DFT results

Calculations on MgAg2 (Cmcm) with r2SCAN meta-GGA yield an interband ε2 at 3 eV of 5.7 and an interband ε2 at 5 eV of 3.1.